Relaxed structures from a DFT study of Mn substituting for Al at the coincidence interface of RuAl(110) with N-terminated TiN(111)

They can include metastable forms and reference structures, such as a clean host or a free molecule. Learned potentials proposed many of the starting structures, and made any amorphous part.

A periodic cell (Al77MnN84Ru78Ti63, net moment 2.2 μB), relaxed in r2SCAN with the first 68 atoms held:
303
Lattice="-2.9827 8.4365 0 -17.8964 -4.2182 0 0.0428 -0.6317 20.9972" pbc="T T T"
Ti -6.276 -0.769 17.341
Ti -1.321 0.802 17.264
Ti -15.205 1.019 17.34
Ti -4.257 1.421 17.283
Ti -18.213 1.636 17.342
Ti -11.225 5.445 17.327
Ti -3.301 6.458 17.33
Ti -16.229 -4.036 17.393
Ti -11.24 -2.417 17.398
Ti -17.233 -1.185 17.447
Ti -9.238 -0.168 17.371
Ti -12.188 0.432 17.402
Ti -7.21 2.055 17.411
Ti -16.2 3.789 17.416
Ti -5.223 4.242 17.444
Ti -8.235 4.855 17.353
Ti -6.272 7.06 17.384
Ti -14.247 -1.791 17.511
Ti -10.185 2.658 17.452
Ti -13.209 3.204 17.458
Ti -2.273 3.633 17.485
N -17.883 -4.485 18.329
N -19.894 1.172 18.316
N -3.921 3.05 18.325
N -17.866 3.3 18.32
N -6.909 3.782 18.322
N -18.877 -1.853 18.401
N -2.942 0.342 18.428
N -14.887 2.618 18.404
N -9.933 4.431 18.433
N -4.916 5.973 18.383
N -15.898 -2.361 18.492
N -10.828 -0.698 18.526
N -16.986 0.495 18.493
N -5.899 0.877 18.505
N -8.864 1.602 18.53
N -11.845 2.06 18.506
N -12.892 4.904 18.521
N -12.853 -2.908 18.565
N -7.933 -1.406 18.616
N -13.88 -0.031 18.613
N -7.905 6.545 18.618
Ru -12.301 -0.96 19.931
Ru -15.267 -0.964 19.99
Ru -9.402 -0.799 20.03
Ru -6.415 -0.804 19.986
Al -1.974 1.276 20.005
Ru -18.279 -0.886 20.083
Ru -3.489 -0.833 20.1
Al -13.861 1.266 20.127
Ru -9.4 3.31 20.069
Ru -12.399 3.364 20.076
Al -10.833 5.459 20.068
Al -16.813 -3.007 20.161
Al -10.811 -3.02 20.215
Al -19.839 1.221 20.199
Al -16.813 1.253 20.227
Al -10.934 1.277 20.153
Al -7.927 1.266 20.227
Al -4.974 1.277 20.187
Ru -18.278 3.332 20.22
Ru -3.528 3.348 20.229
Ru -15.349 3.351 20.187
Ru -6.46 3.392 20.171
Al -7.901 5.463 20.235
Al -4.966 5.511 20.235
Ru -3.383 7.598 20.181
Al -13.825 -3.034 20.267
Ru -18.412 -2.357 1.166
Ru -15.412 -2.359 1.218
Ru -12.381 -2.334 1.225
Al -13.911 -0.259 1.246
Ru -15.365 1.832 1.181
Ru -12.413 1.834 1.158
Ru -9.448 1.835 1.208
Ru -18.373 1.864 1.208
Ru -6.459 1.865 1.219
Ru -3.459 1.892 1.178
Al -13.865 3.971 1.246
Al -10.92 3.966 1.206
Ru -12.386 6.113 1.185
Ru -9.462 6.097 1.154
Ru -6.48 6.094 1.247
Ru -3.48 6.083 1.213
Al -16.877 -0.254 1.25
Al -10.93 -0.243 1.263
Al -7.914 -0.239 1.277
Al -4.967 -0.23 1.271
Al -2.027 -0.24 1.26
Al -19.901 3.97 1.31
Al -16.865 3.971 1.32
Al -7.978 3.973 1.275
Al -4.99 3.987 1.347
Al -1.935 3.984 1.268
Al -16.918 -2.354 3.324
Al -13.889 -2.357 3.327
Al -10.901 -2.357 3.337
Ru -15.403 -0.254 3.345
Ru -12.414 -0.246 3.342
Al -19.871 1.871 3.343
Al -16.885 1.868 3.329
Al -13.905 1.858 3.32
Al -10.935 1.859 3.327
Al -7.936 1.864 3.341
Al -4.947 1.874 3.34
Al -2 1.87 3.315
Ru -12.405 3.966 3.319
Ru -9.45 3.97 3.33
Al -10.919 6.082 3.326
Al -7.971 6.082 3.332
Al -4.962 6.085 3.345
Ru -18.383 -0.249 3.36
Ru -9.426 -0.247 3.359
Ru -6.448 -0.241 3.353
Ru -3.48 -0.237 3.356
Ru -18.381 3.985 3.377
Ru -15.376 3.97 3.352
Ru -6.468 3.972 3.376
Ru -3.459 3.977 3.371
Ru -3.49 8.206 3.364
Ru -15.408 -2.354 5.434
Ru -12.405 -2.359 5.444
Ru -9.427 -2.359 5.444
Ru -12.429 1.867 5.428
Ru -9.42 1.868 5.424
Ru -9.44 6.081 5.447
Ru -6.461 6.086 5.441
Ru -18.399 -2.351 5.457
Al -16.903 -0.245 5.477
Al -13.907 -0.248 5.455
Al -10.926 -0.244 5.456
Al -7.917 -0.241 5.469
Al -4.968 -0.24 5.475
Al -2.008 -0.243 5.463
Ru -18.38 1.87 5.469
Ru -15.403 1.863 5.452
Ru -6.436 1.87 5.468
Ru -3.473 1.874 5.479
Al -19.884 3.978 5.463
Al -16.865 3.975 5.472
Al -13.9 3.972 5.472
Al -10.94 3.967 5.46
Al -7.951 3.976 5.459
Al -4.95 3.98 5.475
Al -1.986 3.983 5.482
Ru -3.475 6.09 5.461
Al -10.88 -2.357 7.541
Mn -16.91 -2.347 7.5
Al -13.894 -2.348 7.496
Al -13.948 1.867 7.534
Al -10.901 1.855 7.454
Al -7.908 1.866 7.524
Al -10.922 6.071 7.529
Al -7.973 6.077 7.522
Al -4.959 6.077 7.536
Ru -15.416 -0.253 7.582
Ru -9.411 -0.253 7.553
Ru -6.424 -0.258 7.645
Ru -3.497 -0.276 7.615
Ru -0.519 -0.25 7.567
Ru -18.414 -0.228 7.622
Ru -12.416 -0.241 7.587
Al -19.879 1.886 7.553
Al -16.905 1.867 7.557
Al -4.964 1.873 7.591
Al -2.019 1.866 7.556
Ru -12.431 3.949 7.618
Ru -18.377 3.991 7.574
Ru -15.381 3.978 7.633
Ru -9.428 3.975 7.582
Ru -6.438 4.003 7.591
Ru -3.466 4.006 7.646
Al -19.912 4.026 9.525
Ru -18.389 -2.373 9.602
Ru -12.467 -2.386 9.616
Ru -15.462 -2.337 9.591
Al -16.921 -0.264 9.569
Al -10.881 -0.3 9.559
Al -7.943 -0.255 9.561
Al -13.906 -0.227 9.596
Al -2.053 -0.215 9.582
Ru -9.383 1.816 9.624
Ru -12.319 1.86 9.57
Al -10.873 3.93 9.611
Al -7.917 3.938 9.57
Al -4.908 3.928 9.643
Al -16.929 3.995 9.638
Ru -9.376 -2.395 9.698
Al -5.01 -0.254 9.726
Ru -3.441 1.839 9.721
Ru -15.458 1.871 9.712
Ru -6.439 1.896 9.725
Al -1.982 3.938 9.681
Ru -18.481 1.954 9.79
Al -13.875 3.936 9.788
Ru -9.429 6.011 9.809
Ru -6.442 6.003 9.766
Ru -3.545 6.168 9.861
N -7.937 -1.338 11.178
N -0.005 -0.317 11.229
N -1.963 5.244 11.181
N -7.912 6.613 11.18
N -2.951 0.302 11.275
N -16.751 0.491 11.305
N -3.996 3.149 11.289
N -17.839 3.343 11.303
N -6.978 3.604 11.266
N -9.944 4.33 11.29
N -5.015 5.906 11.269
N -18.846 -1.616 11.383
N -10.927 -0.768 11.41
N -5.911 0.776 11.363
N -14.864 2.841 11.395
N -12.901 4.864 11.368
N -12.873 -2.966 11.468
N -15.875 -2.321 11.482
N -13.842 -0.186 11.48
N -8.932 1.424 11.473
N -11.92 2.157 11.473
Ti -13.569 1.574 12.306
Ti -2.632 2.005 12.335
Ti -5.656 2.548 12.345
Ti -19.488 2.78 12.286
Ti -14.523 -3.414 12.411
Ti -17.539 -2.801 12.382
Ti -9.57 -1.853 12.413
Ti -7.607 0.351 12.441
Ti -10.618 0.964 12.35
Ti -16.505 2.173 12.357
Ti -8.632 3.151 12.383
Ti -3.651 4.776 12.393
Ti -6.602 5.373 12.426
Ti -4.604 7.625 12.4
Ti -12.538 -1.252 12.468
Ti -15.523 -0.645 12.453
Ti -4.617 -0.237 12.467
Ti -18.529 -0.029 12.458
Ti -11.585 3.786 12.514
Ti -14.52 4.403 12.531
Ti -9.565 5.976 12.456
N -1.313 0.847 13.637
N -18.193 1.665 13.63
N -2.295 3.661 13.646
N -5.278 4.231 13.636
N -3.288 6.457 13.606
N -6.276 7.037 13.641
N -16.224 -4.013 13.671
N -11.217 -2.379 13.749
N -14.209 -1.806 13.745
N -17.197 -1.176 13.692
N -6.277 -0.794 13.684
N -9.249 -0.189 13.715
N -12.22 0.428 13.739
N -15.2 1.044 13.697
N -4.284 1.445 13.654
N -7.26 2.022 13.68
N -10.236 2.626 13.715
N -13.211 3.226 13.743
N -16.202 3.837 13.736
N -8.251 4.836 13.65
N -11.226 5.464 13.693
Ti -17.866 -4.543 14.818
Ti -2.968 0.265 14.84
Ti -15.882 -2.305 14.934
Ti -18.878 -1.711 14.868
Ti -7.904 -1.324 14.908
Ti -10.86 -0.723 14.93
Ti -13.874 -0.132 14.935
Ti -16.871 0.495 14.899
Ti -5.946 0.879 14.887
Ti -19.865 1.12 14.858
Ti -8.913 1.498 14.927
Ti -11.901 2.095 14.938
Ti -14.861 2.698 14.928
Ti -3.942 3.112 14.857
Ti -17.858 3.293 14.865
Ti -6.93 3.71 14.869
Ti -9.895 4.328 14.908
Ti -4.981 5.929 14.867
Ti -7.937 6.532 14.887
Ti -12.891 -2.906 14.979
Ti -12.873 4.944 14.955
N -1.643 -0.851 16.046
N -14.534 -3.433 16.128
N -17.537 -2.849 16.061
N -4.616 -0.257 16.103
N -18.538 -0.058 16.099
N -7.59 0.371 16.145
N -13.547 1.546 16.149
N -2.631 1.98 16.052
N -16.541 2.164 16.105
N -5.605 2.58 16.08
N -19.53 2.794 16.052
N -8.581 3.184 16.116
N -11.557 3.763 16.14
N -3.621 4.779 16.057
N -6.593 5.396 16.08
N -9.565 6.001 16.111
N -9.566 -1.83 16.155
N -12.554 -1.249 16.189
N -15.546 -0.675 16.167
N -10.564 0.976 16.159
N -14.528 4.361 16.157

A periodic cell (Al77MnN84Ru78Ti63, net moment 2 μB), relaxed in r2SCAN with the first 68 atoms held:
303
Lattice="-2.9827 8.4365 0 -17.8964 -4.2182 0 0.0428 -0.6317 20.9972" pbc="T T T"
Ti -6.276 -0.769 17.341
Ti -1.321 0.802 17.264
Ti -15.205 1.019 17.34
Ti -4.257 1.421 17.283
Ti -18.213 1.636 17.342
Ti -11.225 5.445 17.327
Ti -3.301 6.458 17.33
Ti -16.229 -4.036 17.393
Ti -11.24 -2.417 17.398
Ti -17.233 -1.185 17.447
Ti -9.238 -0.168 17.371
Ti -12.188 0.432 17.402
Ti -7.21 2.055 17.411
Ti -16.2 3.789 17.416
Ti -5.223 4.242 17.444
Ti -8.235 4.855 17.353
Ti -6.272 7.06 17.384
Ti -14.247 -1.791 17.511
Ti -10.185 2.658 17.452
Ti -13.209 3.204 17.458
Ti -2.273 3.633 17.485
N -17.883 -4.485 18.329
N -19.894 1.172 18.316
N -3.921 3.05 18.325
N -17.866 3.3 18.32
N -6.909 3.782 18.322
N -18.877 -1.853 18.401
N -2.942 0.342 18.428
N -14.887 2.618 18.404
N -9.933 4.431 18.433
N -4.916 5.973 18.383
N -15.898 -2.361 18.492
N -10.828 -0.698 18.526
N -16.986 0.495 18.493
N -5.899 0.877 18.505
N -8.864 1.602 18.53
N -11.845 2.06 18.506
N -12.892 4.904 18.521
N -12.853 -2.908 18.565
N -7.933 -1.406 18.616
N -13.88 -0.031 18.613
N -7.905 6.545 18.618
Ru -12.301 -0.96 19.931
Ru -15.267 -0.964 19.99
Ru -9.402 -0.799 20.03
Ru -6.415 -0.804 19.986
Al -1.974 1.276 20.005
Ru -18.279 -0.886 20.083
Ru -3.489 -0.833 20.1
Al -13.861 1.266 20.127
Ru -9.4 3.31 20.069
Ru -12.399 3.364 20.076
Al -10.833 5.459 20.068
Al -16.813 -3.007 20.161
Al -10.811 -3.02 20.215
Al -19.839 1.221 20.199
Al -16.813 1.253 20.227
Al -10.934 1.277 20.153
Al -7.927 1.266 20.227
Al -4.974 1.277 20.187
Ru -18.278 3.332 20.22
Ru -3.528 3.348 20.229
Ru -15.349 3.351 20.187
Ru -6.46 3.392 20.171
Al -7.901 5.463 20.235
Al -4.966 5.511 20.235
Ru -3.383 7.598 20.181
Al -13.825 -3.034 20.267
Ru -18.413 -2.353 1.166
Ru -15.412 -2.357 1.219
Ru -12.383 -2.336 1.229
Al -16.876 -0.253 1.25
Al -13.91 -0.259 1.248
Ru -15.366 1.835 1.18
Ru -12.412 1.834 1.155
Ru -9.449 1.836 1.208
Ru -18.372 1.866 1.205
Ru -6.46 1.866 1.219
Ru -3.458 1.895 1.18
Al -13.866 3.972 1.246
Al -10.92 3.967 1.206
Ru -12.386 6.114 1.185
Ru -9.462 6.098 1.154
Ru -6.48 6.096 1.247
Ru -3.481 6.083 1.209
Al -10.932 -0.244 1.264
Al -7.915 -0.238 1.277
Al -4.967 -0.229 1.271
Al -2.028 -0.238 1.259
Al -19.902 3.973 1.309
Al -16.863 3.974 1.323
Al -7.979 3.974 1.275
Al -4.991 3.987 1.346
Al -1.936 3.986 1.266
Al -16.914 -2.353 3.326
Al -13.903 -2.355 3.341
Al -10.903 -2.357 3.337
Ru -15.403 -0.24 3.345
Ru -12.414 -0.247 3.345
Al -19.882 1.874 3.329
Al -16.885 1.868 3.328
Al -13.894 1.861 3.308
Al -10.937 1.86 3.328
Al -7.938 1.866 3.341
Al -4.95 1.875 3.338
Al -1.99 1.873 3.326
Ru -12.405 3.969 3.32
Ru -9.451 3.972 3.332
Al -10.918 6.083 3.326
Al -7.971 6.084 3.33
Al -4.963 6.086 3.344
Ru -18.384 -0.236 3.355
Ru -9.427 -0.246 3.358
Ru -6.449 -0.239 3.352
Ru -3.48 -0.234 3.356
Ru -18.384 3.975 3.375
Ru -15.377 3.966 3.358
Ru -6.469 3.974 3.376
Ru -3.46 3.976 3.369
Ru -3.493 8.203 3.357
Ru -15.402 -2.353 5.438
Ru -12.396 -2.359 5.449
Ru -9.426 -2.356 5.443
Ru -18.412 -2.344 5.447
Ru -12.438 1.869 5.429
Ru -9.421 1.872 5.424
Ru -9.441 6.084 5.448
Ru -6.461 6.09 5.439
Al -16.904 -0.243 5.47
Al -13.909 -0.25 5.456
Al -10.925 -0.238 5.457
Al -7.918 -0.238 5.468
Al -4.971 -0.238 5.473
Al -2.005 -0.238 5.465
Ru -18.375 1.877 5.469
Ru -15.419 1.867 5.466
Ru -6.438 1.874 5.469
Ru -3.484 1.877 5.477
Al -19.887 3.987 5.458
Al -16.868 3.983 5.476
Al -13.898 3.973 5.473
Al -10.943 3.969 5.462
Al -7.951 3.979 5.46
Al -4.952 3.988 5.473
Al -1.987 3.986 5.478
Ru -3.467 6.092 5.455
Al -13.883 -2.351 7.494
Al -16.927 -2.335 7.475
Al -10.869 -2.341 7.54
Al -13.951 1.858 7.536
Al -10.901 1.86 7.453
Al -7.908 1.874 7.526
Al -2.031 1.865 7.549
Al -10.923 6.075 7.53
Al -7.974 6.082 7.522
Al -4.954 6.091 7.533
Ru -6.427 -0.253 7.645
Ru -3.503 -0.271 7.613
Ru -0.517 -0.252 7.572
Ru -18.411 -0.195 7.611
Ru -15.417 -0.231 7.582
Ru -12.413 -0.239 7.589
Ru -9.407 -0.245 7.554
Al -19.875 1.887 7.556
Mn -16.902 1.895 7.558
Al -4.967 1.878 7.592
Ru -18.369 3.976 7.577
Ru -15.381 3.969 7.638
Ru -12.438 3.955 7.62
Ru -9.429 3.98 7.582
Ru -6.436 4.01 7.592
Ru -3.47 4.009 7.642
Al -19.92 4.041 9.534
Ru -12.458 -2.39 9.604
Ru -18.399 -2.339 9.595
Ru -15.472 -2.335 9.563
Al -10.879 -0.296 9.56
Al -16.925 -0.238 9.568
Al -13.905 -0.238 9.595
Al -7.942 -0.249 9.564
Al -2.049 -0.2 9.576
Ru -9.384 1.822 9.627
Ru -12.317 1.861 9.57
Al -10.875 3.934 9.608
Al -7.915 3.946 9.571
Al -4.908 3.937 9.645
Al -16.934 4.004 9.646
Ru -9.374 -2.388 9.701
Al -5.012 -0.247 9.726
Ru -3.445 1.848 9.719
Ru -15.447 1.879 9.699
Ru -6.439 1.903 9.726
Al -1.986 3.956 9.667
Ru -18.47 1.965 9.781
Al -13.866 3.94 9.798
Ru -9.429 6.014 9.809
Ru -6.44 6.014 9.765
Ru -3.542 6.178 9.869
N -7.938 -1.338 11.177
N -0.002 -0.331 11.238
N -1.956 5.244 11.183
N -7.911 6.612 11.181
N -2.948 0.302 11.273
N -16.757 0.49 11.316
N -3.992 3.149 11.29
N -17.84 3.339 11.306
N -6.978 3.602 11.268
N -9.944 4.329 11.288
N -5.016 5.899 11.27
N -18.847 -1.632 11.39
N -10.925 -0.769 11.41
N -5.91 0.775 11.361
N -14.86 2.835 11.39
N -12.899 4.863 11.37
N -12.87 -2.973 11.461
N -15.868 -2.317 11.474
N -13.847 -0.181 11.478
N -8.932 1.421 11.473
N -11.921 2.154 11.474
Ti -13.566 1.572 12.319
Ti -2.628 2.001 12.337
Ti -5.654 2.547 12.344
Ti -19.488 2.773 12.297
Ti -14.527 -3.416 12.404
Ti -17.533 -2.805 12.375
Ti -9.571 -1.855 12.415
Ti -7.606 0.35 12.443
Ti -10.618 0.962 12.351
Ti -16.503 2.165 12.358
Ti -8.631 3.15 12.384
Ti -3.649 4.772 12.396
Ti -6.602 5.372 12.425
Ti -4.601 7.621 12.395
Ti -12.54 -1.256 12.46
Ti -15.522 -0.652 12.452
Ti -4.617 -0.239 12.467
Ti -18.525 -0.035 12.459
Ti -11.585 3.784 12.512
Ti -14.523 4.401 12.535
Ti -9.565 5.974 12.455
N -1.312 0.842 13.638
N -18.191 1.66 13.633
N -2.294 3.658 13.647
N -5.277 4.229 13.637
N -3.287 6.453 13.608
N -6.275 7.035 13.64
N -16.22 -4.016 13.67
N -11.218 -2.379 13.748
N -14.207 -1.808 13.742
N -17.196 -1.18 13.691
N -6.276 -0.795 13.684
N -9.248 -0.19 13.716
N -12.221 0.425 13.738
N -15.2 1.043 13.699
N -4.285 1.442 13.655
N -7.26 2.021 13.68
N -10.236 2.625 13.715
N -13.21 3.226 13.744
N -16.201 3.836 13.735
N -8.251 4.834 13.65
N -11.226 5.463 13.693
Ti -17.865 -4.545 14.817
Ti -2.97 0.262 14.841
Ti -15.882 -2.307 14.932
Ti -18.879 -1.713 14.868
Ti -7.904 -1.325 14.908
Ti -10.861 -0.724 14.928
Ti -13.873 -0.133 14.937
Ti -16.869 0.493 14.898
Ti -5.947 0.878 14.887
Ti -19.862 1.117 14.86
Ti -8.913 1.496 14.927
Ti -11.9 2.095 14.938
Ti -14.859 2.698 14.93
Ti -3.941 3.11 14.858
Ti -17.855 3.292 14.866
Ti -6.928 3.708 14.869
Ti -9.895 4.327 14.908
Ti -4.98 5.929 14.866
Ti -7.938 6.53 14.888
Ti -12.891 -2.906 14.979
Ti -12.873 4.941 14.954
N -1.642 -0.852 16.046
N -14.533 -3.434 16.127
N -17.536 -2.851 16.061
N -4.616 -0.258 16.103
N -18.537 -0.06 16.1
N -7.591 0.371 16.145
N -13.546 1.545 16.149
N -2.631 1.979 16.052
N -16.54 2.163 16.106
N -5.605 2.58 16.08
N -19.529 2.793 16.052
N -8.581 3.184 16.116
N -11.557 3.763 16.14
N -3.62 4.777 16.057
N -6.593 5.395 16.079
N -9.565 6 16.111
N -9.567 -1.83 16.154
N -12.554 -1.249 16.189
N -15.545 -0.676 16.167
N -10.564 0.975 16.159
N -14.528 4.361 16.157

A periodic cell (Al77MnN84Ru78Ti63, net moment 2.1 μB), relaxed in r2SCAN with the first 68 atoms held:
303
Lattice="-2.9827 8.4365 0 -17.8964 -4.2182 0 0.0428 -0.6317 20.9972" pbc="T T T"
Ti -6.276 -0.769 17.341
Ti -1.321 0.802 17.264
Ti -15.205 1.019 17.34
Ti -4.257 1.421 17.283
Ti -18.213 1.636 17.342
Ti -11.225 5.445 17.327
Ti -3.301 6.458 17.33
Ti -16.229 -4.036 17.393
Ti -11.24 -2.417 17.398
Ti -17.233 -1.185 17.447
Ti -9.238 -0.168 17.371
Ti -12.188 0.432 17.402
Ti -7.21 2.055 17.411
Ti -16.2 3.789 17.416
Ti -5.223 4.242 17.444
Ti -8.235 4.855 17.353
Ti -6.272 7.06 17.384
Ti -14.247 -1.791 17.511
Ti -10.185 2.658 17.452
Ti -13.209 3.204 17.458
Ti -2.273 3.633 17.485
N -17.883 -4.485 18.329
N -19.894 1.172 18.316
N -3.921 3.05 18.325
N -17.866 3.3 18.32
N -6.909 3.782 18.322
N -18.877 -1.853 18.401
N -2.942 0.342 18.428
N -14.887 2.618 18.404
N -9.933 4.431 18.433
N -4.916 5.973 18.383
N -15.898 -2.361 18.492
N -10.828 -0.698 18.526
N -16.986 0.495 18.493
N -5.899 0.877 18.505
N -8.864 1.602 18.53
N -11.845 2.06 18.506
N -12.892 4.904 18.521
N -12.853 -2.908 18.565
N -7.933 -1.406 18.616
N -13.88 -0.031 18.613
N -7.905 6.545 18.618
Ru -12.301 -0.96 19.931
Ru -15.267 -0.964 19.99
Ru -9.402 -0.799 20.03
Ru -6.415 -0.804 19.986
Al -1.974 1.276 20.005
Ru -18.279 -0.886 20.083
Ru -3.489 -0.833 20.1
Al -13.861 1.266 20.127
Ru -9.4 3.31 20.069
Ru -12.399 3.364 20.076
Al -10.833 5.459 20.068
Al -16.813 -3.007 20.161
Al -10.811 -3.02 20.215
Al -19.839 1.221 20.199
Al -16.813 1.253 20.227
Al -10.934 1.277 20.153
Al -7.927 1.266 20.227
Al -4.974 1.277 20.187
Ru -18.278 3.332 20.22
Ru -3.528 3.348 20.229
Ru -15.349 3.351 20.187
Ru -6.46 3.392 20.171
Al -7.901 5.463 20.235
Al -4.966 5.511 20.235
Ru -3.383 7.598 20.181
Al -13.825 -3.034 20.267
Ru -18.413 -2.359 1.167
Ru -15.412 -2.361 1.218
Ru -12.385 -2.336 1.226
Al -16.876 -0.256 1.245
Al -13.91 -0.26 1.245
Ru -15.366 1.832 1.181
Ru -12.414 1.834 1.158
Ru -9.449 1.833 1.209
Ru -18.373 1.863 1.206
Ru -6.46 1.86 1.219
Ru -3.457 1.892 1.18
Al -13.866 3.971 1.246
Al -10.92 3.964 1.21
Ru -12.385 6.111 1.184
Ru -9.462 6.095 1.154
Ru -6.478 6.091 1.243
Ru -3.48 6.08 1.212
Al -10.931 -0.245 1.266
Al -7.915 -0.241 1.282
Al -4.966 -0.233 1.272
Al -2.028 -0.242 1.259
Al -19.902 3.968 1.307
Al -16.864 3.971 1.318
Al -7.979 3.968 1.278
Al -4.989 3.983 1.347
Al -1.935 3.983 1.266
Al -16.918 -2.36 3.326
Al -13.9 -2.36 3.34
Al -10.906 -2.36 3.326
Ru -15.405 -0.252 3.338
Ru -12.417 -0.249 3.344
Al -19.873 1.868 3.341
Al -16.884 1.864 3.327
Al -13.901 1.857 3.32
Al -10.933 1.855 3.329
Al -7.941 1.859 3.343
Al -4.948 1.867 3.338
Al -1.991 1.866 3.329
Ru -12.407 3.969 3.324
Ru -9.449 3.972 3.338
Al -10.919 6.078 3.327
Al -7.963 6.077 3.323
Al -4.966 6.077 3.345
Ru -9.428 -0.257 3.365
Ru -6.445 -0.251 3.357
Ru -18.381 -0.248 3.352
Ru -3.478 -0.241 3.356
Ru -18.383 3.975 3.369
Ru -15.378 3.967 3.35
Ru -6.467 3.964 3.377
Ru -3.457 3.97 3.37
Ru -3.492 8.194 3.357
Ru -18.407 -2.356 5.448
Ru -15.402 -2.363 5.43
Ru -12.39 -2.364 5.44
Ru -15.404 1.86 5.446
Ru -12.434 1.862 5.434
Ru -9.421 1.86 5.435
Ru -6.469 6.08 5.442
Ru -9.412 -2.363 5.464
Al -16.901 -0.251 5.472
Al -13.913 -0.258 5.457
Al -10.927 -0.246 5.453
Al -7.916 -0.246 5.469
Al -4.968 -0.25 5.474
Al -2.008 -0.248 5.466
Ru -18.381 1.864 5.46
Ru -6.432 1.861 5.469
Ru -3.482 1.868 5.479
Al -19.885 3.973 5.46
Al -16.865 3.973 5.473
Al -13.898 3.966 5.468
Al -10.942 3.958 5.459
Al -7.95 3.966 5.459
Al -4.953 3.977 5.474
Al -1.985 3.975 5.481
Ru -9.452 6.071 5.464
Ru -3.474 6.082 5.455
Al -16.921 -2.36 7.482
Al -13.881 -2.357 7.489
Al -10.887 -2.361 7.541
Ru -9.406 -0.27 7.55
Al -13.962 1.839 7.534
Al -10.91 1.857 7.457
Al -7.9 1.851 7.519
Mn -10.931 6.054 7.548
Al -7.976 6.068 7.53
Al -4.96 6.076 7.535
Ru -15.414 -0.255 7.592
Ru -6.435 -0.279 7.64
Ru -3.509 -0.278 7.617
Ru -0.525 -0.269 7.572
Ru -18.42 -0.22 7.619
Ru -12.408 -0.246 7.583
Al -19.874 1.875 7.553
Al -16.908 1.867 7.553
Al -4.96 1.872 7.592
Al -2.022 1.861 7.554
Ru -18.37 3.973 7.58
Ru -15.365 3.967 7.631
Ru -12.425 3.959 7.617
Ru -9.437 3.973 7.575
Ru -6.443 3.993 7.591
Ru -3.474 4.001 7.643
Al -19.914 4.015 9.529
Ru -18.391 -2.373 9.61
Ru -12.463 -2.393 9.615
Ru -15.459 -2.35 9.576
Al -16.929 -0.274 9.569
Al -10.889 -0.293 9.557
Al -7.945 -0.279 9.564
Al -13.904 -0.24 9.595
Al -2.054 -0.218 9.582
Ru -9.377 1.807 9.607
Ru -12.327 1.859 9.565
Al -10.876 3.929 9.613
Al -7.917 3.929 9.569
Al -4.911 3.921 9.643
Al -16.925 3.991 9.633
Ru -9.408 -2.395 9.692
Al -5.011 -0.262 9.728
Ru -3.445 1.836 9.721
Ru -15.468 1.865 9.718
Ru -6.44 1.88 9.717
Al -1.982 3.933 9.673
Ru -18.474 1.946 9.805
Al -13.88 3.925 9.796
Ru -9.43 5.998 9.8
Ru -6.441 5.996 9.768
Ru -3.544 6.159 9.863
N -7.933 -1.335 11.196
N -0.007 -0.318 11.231
N -1.965 5.239 11.182
N -7.913 6.613 11.188
N -2.951 0.301 11.276
N -16.75 0.495 11.298
N -3.998 3.146 11.29
N -17.84 3.347 11.303
N -6.977 3.605 11.265
N -9.943 4.335 11.288
N -5.015 5.906 11.27
N -18.852 -1.626 11.389
N -10.919 -0.774 11.405
N -5.91 0.778 11.364
N -14.859 2.842 11.394
N -12.897 4.868 11.366
N -12.869 -2.965 11.47
N -15.873 -2.312 11.475
N -13.841 -0.183 11.479
N -8.934 1.428 11.467
N -11.92 2.161 11.471
Ti -10.617 0.966 12.341
Ti -13.568 1.574 12.31
Ti -2.633 2.003 12.337
Ti -5.657 2.549 12.345
Ti -19.491 2.781 12.287
Ti -14.525 -3.412 12.402
Ti -17.538 -2.8 12.382
Ti -9.568 -1.852 12.425
Ti -7.609 0.349 12.438
Ti -16.504 2.174 12.352
Ti -8.633 3.152 12.383
Ti -3.653 4.775 12.395
Ti -6.604 5.376 12.427
Ti -4.602 7.625 12.399
Ti -12.539 -1.253 12.466
Ti -15.524 -0.647 12.454
Ti -4.618 -0.236 12.47
Ti -18.533 -0.029 12.454
Ti -11.584 3.79 12.511
Ti -14.521 4.402 12.535
Ti -9.566 5.983 12.452
N -1.314 0.846 13.639
N -18.192 1.664 13.629
N -2.295 3.661 13.646
N -5.278 4.231 13.637
N -3.287 6.456 13.607
N -6.275 7.038 13.643
N -16.222 -4.013 13.668
N -14.208 -1.805 13.743
N -17.197 -1.174 13.69
N -6.276 -0.791 13.687
N -9.248 -0.185 13.717
N -12.219 0.429 13.736
N -15.2 1.047 13.696
N -4.285 1.445 13.657
N -7.262 2.025 13.68
N -10.236 2.627 13.713
N -13.21 3.228 13.743
N -16.202 3.838 13.735
N -8.251 4.837 13.65
N -11.226 5.465 13.695
N -11.216 -2.378 13.75
Ti -17.865 -4.543 14.817
Ti -2.968 0.265 14.842
Ti -15.88 -2.304 14.932
Ti -18.877 -1.709 14.867
Ti -7.903 -1.323 14.91
Ti -10.861 -0.722 14.929
Ti -13.873 -0.13 14.936
Ti -16.869 0.495 14.897
Ti -5.948 0.881 14.888
Ti -19.865 1.12 14.858
Ti -8.913 1.498 14.925
Ti -11.899 2.096 14.936
Ti -14.86 2.698 14.929
Ti -3.942 3.112 14.857
Ti -17.857 3.294 14.863
Ti -6.928 3.712 14.87
Ti -9.894 4.33 14.908
Ti -4.98 5.93 14.867
Ti -7.937 6.531 14.888
Ti -12.889 -2.904 14.978
Ti -12.874 4.943 14.957
N -1.642 -0.851 16.047
N -14.534 -3.433 16.127
N -17.536 -2.849 16.061
N -4.616 -0.257 16.103
N -18.537 -0.058 16.099
N -7.591 0.372 16.145
N -13.546 1.547 16.148
N -2.631 1.98 16.052
N -16.541 2.165 16.105
N -5.605 2.581 16.081
N -19.529 2.794 16.052
N -8.581 3.185 16.115
N -11.556 3.763 16.14
N -3.62 4.779 16.057
N -6.593 5.397 16.081
N -9.565 6.002 16.112
N -9.566 -1.829 16.155
N -12.555 -1.248 16.189
N -15.546 -0.675 16.166
N -10.564 0.977 16.159
N -14.528 4.362 16.157
